Simulation summary

According to r2SCAN+U, K2MnO12P4 (Cc, #9) has a net spin moment of 0.00 μB/atom. According to r2SCAN, iron monoaluminide (P4/mmm, #123) has a net spin moment of 0.00 μB/atom. According to r2SCAN, Sc5Al4 (C2/m) has a net spin moment of 0.00 μB/atom. According to r2SCAN+U+rVV10, sodium manganese bromide (Na2MnBr6) (P2_1/c, #14) has a net spin moment of 0.33 μB/atom. According to r2SCAN, chromium vanadium telluride (Cr2VTe4) (Cm, #8) has a net spin moment of 1.29 μB/atom. According to r2SCAN+rVV10, vacancy-ordered double perovskite Cl6Cs2Nb has a net spin moment of 0.11 μB/atom. According to r2SCAN, GdAgTl intermetallic (P-6m2, #187) has a net spin moment of 2.51 μB/atom. At the r2SCAN level, K2NpF6 (Immm) shows a net spin moment of 0.33 μB/atom. At the r2SCAN level, silver titanium fluoride (Ag3TiF9) (Cc, #9) shows a net spin moment of 0.00 μB/atom. According to r2SCAN+rVV10, yttrium copper telluride (Y5Cu2Te2) (Cmce, #64) has a net spin moment of 0.08 μB/atom. At the r2SCAN+rVV10 level, Cs2CuBr3Cl (Immm) shows a net spin moment of 0.14 μB/atom. At the r2SCAN level, CrCo2Ni intermetallic (P4/mmm, #123) shows a net spin moment of 0.03 μB/atom. At the r2SCAN level, sodium uranium titanium sulfide (Na3UTi2S6) (C2/m, #12) shows a net spin moment of 0.00 μB/atom. At the r2SCAN+U level, Ce3BiO4Cl4 (Pmm2) shows a net spin moment of 0.25 μB/atom. According to r2SCAN, Hf2FeAl intermetallic (P4/mmm, #123) has a net spin moment of 0.00 μB/atom. At the r2SCAN+U+rVV10 level, Br2Cl6K3W (C2/m, #12) shows a net spin moment of 0.08 μB/atom. At the r2SCAN+rVV10 level, cesium lanthanum plutonium selenide (Cs2LaPuSe4) (P2/m, #10) shows a net spin moment of 0.62 μB/atom. At the r2SCAN level, SrCa2Zn intermetallic (Pnma, #62) shows a net spin moment of 0.00 μB/atom. At the r2SCAN+U level, CuO8S2Sr (P-1, #2) shows a net spin moment of 0.00 μB/atom. According to r2SCAN, potassium iridium fluoride (KIrF5) (C2/c, #15) has a net spin moment of 0.00 μB/atom. According to r2SCAN+rVV10, ordered Zr0.75Ti0.25Bi (Pmmn, #59) has a net spin moment of 0.00 μB/atom. According to r2SCAN+U, FeAlF6 (R-3) has a net spin moment of 0.00 μB/atom. According to r2SCAN, Y6Ir5Au intermetallic (Cmmm, #65) has a net spin moment of 0.07 μB/atom. According to r2SCAN, Ti4Zn5Al2 (P2/m) has a net spin moment of 0.00 μB/atom. At the r2SCAN level, TaFeNiIr intermetallic (Pmmm, #47) shows a net spin moment of 0.46 μB/atom. According to r2SCAN+rVV10, Na2CeYSe4 (P2/m) has a net spin moment of 0.12 μB/atom. According to r2SCAN, Cs4NaU3O12 (Im-3m) has a net spin moment of 0.05 μB/atom. At the r2SCAN level, EuIrSn2 intermetallic (Cmcm, #63) shows a net spin moment of 0.00 μB/atom. At the r2SCAN level, NbFe5Al4 intermetallic (P4/mmm, #123) shows a net spin moment of 0.00 μB/atom. According to r2SCAN, PuPt5 intermetallic (F-43m, #216) has a net spin moment of 0.00 μB/atom. At the r2SCAN level, ClCuNbO3 (P-1, #2) shows a net spin moment of 0.00 μB/atom. At the r2SCAN level, TiCoIr6 intermetallic (P4/mmm, #123) shows a net spin moment of 0.00 μB/atom.